Computed values

| Crystal | Symmetry | Case | Theory | Remark | Result |
|---|---|---|---|---|---|
| adsorbate-free ZrN(100) | - | ordered monolayer of the phosphonic acid C6H7O3P (R-PO(OH)2 → RPO3H* + ½ H2, R = phenyl), packing density 3.18 molecules/nm², 1 per supercell | rev-vdW-DF2 | not checked against measurements | energy change per molecule on reaction of the gas with the uncoated surface (negative if energy is released) -4.13 eV; ΔE_rxn per unit area (vs uncoated surface + gas, negative if exothermic) -13.1 eV/nm²; work function Φ of the uncoated substrate 2.73 eV |
| O vacancy decorated with 2 H atoms near the amorphous ZrO₂/amorphous Al₂O₃ interface | - | 0.1 angstroms inside the Al₂O₃ (amorphous) from interface 1 | hybrid DFT (HSE06) | one site in one model; the defect moves or rebonds away from this site; a lower structure may be missing; the passivant doesn't stay bonded at the defect; its depth differs with its charge; not checked against measurements | energy change on passivation, atoms exchanged with H₂ molecules, Fermi level at midgap of amorphous ZrO₂ (negative if exothermic) -0.48 eV |
| low-density amorphous InGaZnO₄ (4.75 g/cm³) | - | O atom (neighbours Ga at 1.84 Å (which has 4 O), In at 2.17 Å (6 O), In at 2.19 Å (3 O); 2.91 Å from the defect) at an O vacancy holding one H (charge 0; as H on metal; the missing O was bonded to 2 In and 1 Zn; nearest metals In at 2.1 Å, Zn at 2.2 Å, In at 2.4 Å, Ga at 3.1 Å and Ga at 3.8 Å) | HSE06 on r²SCAN geometries | not checked against measurements; a learned potential made the glass; it may ionize in a larger cell; this form is never the stable one in HSE06 | A_iso(¹⁷O) -126 MHz; principal ¹⁷O hyperfine coupling constant of smallest magnitude -118 MHz; intermediate-magnitude principal component of the oxygen-17 hyperfine interaction -118 MHz; oxygen-17 principal hyperfine parameter A of largest magnitude -142 MHz |
| CdF₂(111) | - | ligand transfer F* + AlCl(CH3)2 → Cl* + AlF(CH3)2, which hands Cl to a top Cd atom (originally bonded to 7 F), 1.50 nm² slab cell | rev-vdW-DF2//r²SCAN+rVV10 | not checked against measurements | energy of the deepest well located, relative to the separated reactants -2.63 eV; ΔE from the most strongly bound state found to the isolated products 1.66 eV |
| SiH₃Cl* → SiH₂Cl* + H* over Si-terminated CoSi₂(111) in the presence of 1.3 iPr-amd per nm² | - | 1.49 nm² cell, iPr-amd: N,N'-diisopropylacetamidinate | RPBE//rev-vdW-DF2 | DFT didn't follow the whole path | Ea,rev (from separately adsorbed products) 1.35 eV |
| the gas-phase abstraction Rh(acac)3 + CH3 → Rh(CH3C(O)CHC(CH2)O)(acac)2 + CH4 | - | acac: acetylacetonate | transition-state theory with Eckart tunneling on ωB97M-V//ωB97X-D3(BJ) | not checked against measurements | log10 of the ratio of reaction rate to collision rate at 100 °C in the high-pressure limit -8.6; log10 of the ratio of reaction rate to collision rate at 200 °C in the high-pressure limit -7.8; log10 of the ratio of reaction rate to collision rate at 300 °C in the high-pressure limit -7.1; log10 of the ratio of reaction rate to collision rate at 400 °C in the high-pressure limit -6.7 |
| unsupported 6-cation-layer (111) slab cleaved from ferroelectric o-Hf₀.₅Zr₀.₅O₂ (Pca21) | - | polar axis c, Hf and Zr in alternate planes, with 1 × (OH⁻ added on the positive face and H⁺ added on the negative face), doped with 2 Y for Hf and 1 O vacancy per 45 Å² cell, dopants in the middle layers | one-shot HSE06 on r²SCAN+rVV10 orbitals and geometries | not checked against measurements; the doped film is only metastable; sensitive to the arrangement of H; the k-mesh can miss a band edge | IP of the P+ surface 7.35 eV; IP (P⁻ surface) 6.63 eV; E_vac − E_CBM at the positive polar face 2.41 eV; EA of the negatively polarized surface 1.69 eV; calculated VBM–CBM gap (counting any surface states) 4.94 eV |
| monoclinic ZrO₂ | - | pair made of substitutional fluorine on the oxygen site and substitutional titanium on the zirconium site, most favourable atomic arrangement for each defect charge | DD-r²SCAN | not checked against measurements | Ω_rel for q = -1 with EF at the valence-band maximum 1.6 Å3; relaxation volume of the defect with charge -1, electron chemical potential at the CBM 1.3 Å3 |
| Al₇BN₈ | Cm | substitutional beryllium on the aluminum site, atomically ordered alloy, substitution at the 4b Wyckoff site, 4 neighbouring N atoms, average site–N distance 1.90 Å | r²SCAN with HSE06 band edges | this method missed its lab check on levels | zero-phonon line energy E_ZPL for capture of an electron by the defect with charge 0 3.61 eV; relaxation energy E_rel (electron capture, initial charge 0) 1.30 eV; average vibrational quantum for electron capture by a centre of charge 0 69 meV; Huang–Rhys factor S (lower bound, electron capture, q = 0) 18.9; classical electron capture barrier for charge state 0 1.02 eV; emission bandwidth at room temperature for electron capture by a center of charge 0 0.76 eV |
| decomposition of Si₃H₈* to SiH₃SiH₂SiH₂* + H* over silicon-terminated Mo₃Si(110) with preadsorbed bromine (7.4 atoms/nm²) | - | slab cell with a surface area of 1.35 nm² | r²SCAN+rVV10//rev-vdW-DF2 | the same calculation in rev-vdW-DF2 missed its lab check on clean surfaces' barriers; it may split as it lands; the layer rearranges into a higher form than its reference, and a lower one may exist; only an estimate, as no saddle converged | activation energy from the adsorbed reactant 1.10 eV |
| elementary step SiH₃Cl* → SiH₃* + Cl* on the Co/Si-terminated CoSi(100) surface precovered by 1.3 iPr-amd nm⁻² | - | 1.56 nm² cell, iPr-amd: N,N'-diisopropylacetamidinate | RPBE//rev-vdW-DF2 | the barrier may be too high, as the path starts above the reactants' lowest state | Ea,rev (from separately adsorbed products) 0.99 eV; apparent activation barrier, referenced to the gas-phase reactant 0.28 eV |
| B on W's site in amorphous W2C | - | mean over sites | PBEsol on r²SCAN geometries | not checked against measurements; a learned potential made the glass | formation energy of the substitutional atom, bulk B and W references 1.05 eV |
| 2H-MoS2 | P63/mmc | O on S's site next to W on Mo's site, 2H polytype, at the measured lattice, charge 0 | DFT (r2SCAN) | - | average Bader charge of 2 S atoms 3.9 Å from the defect center -0.62 e; Bader charge on a single Mo atom at 4.0 Å from the defect centre 1.25 e; average Bader charge of 2 S atoms 4.0 Å from the defect center -0.63 e; average Bader charge of 2 S atoms 4.5 Å from the defect center -0.63 e |
| CH₃C(CH₂)NH₂* → CH₃C(CH)NH₂* + H* on Pt(111) | - | - | RPBE//rev-vdW-DF2 | - | activation energy from the adsorbed reactant 1.03 eV; apparent activation barrier, referenced to the gas-phase reactant 0.34 eV |
| clean Ru(0001) | - | band of the O-C stretch of CH3 bonded to O (one mode per cell) at the reacting site before the step OMe* + H* → MeOH (earlier: MeOH dissociates at a bond to H), 1.0 nm² per periodic cell | rev-vdW-DF2 | not checked against measurements | IR intensity per cell from the dynamic dipole normal to the surface 51 km/mol |
| amorphous In-Ga-Zn oxide (In:Ga:Zn = 5:1:3) | - | O atom (bonded to 1 In, 1 Ga and 2 Zn; 2.51 Å from the defect) at an O vacancy holding one H (charge -1; as H on metal; the missing O was bonded to 1 In, 1 Ga and 1 Zn; nearest metals Zn at 1.5 Å, In at 2.1 Å, Ga at 2.5 Å, Zn at 3.3 Å and Zn at 3.4 Å) | HSE06 on r²SCAN geometries | such values missed their lab check; a learned potential made the glass; it may ionize in a larger cell; metals trap two of the electrons, and in HSE06 such forms are almost never as stable as charge +1; the sign means little, as η is near 1 | electric quadrupole coupling constant C_Q of the O-17 nucleus -1.69 MHz |